Computed values

When the ZrOsB (10-10) surface in P-62m is calculated with r²SCAN, the E_surf is 3.35 J/m². We ran r²SCAN on a neutral N monovacancy in Lu8Zr7N6 in R-3m (N-rich) and found that its formation energy E_f is 4.76 eV. In experiments on Ta2O5 (phase not stated), the band gap is 3.9 eV. When Ta2O5 in C2/m is calculated with HSE, the theoretical E_gap is 3.89 eV. When AgZn3Pd(PO4)3 in C2/c is calculated with r²SCAN+rVV10, the formation energy from the elements is -1.92 eV per atom.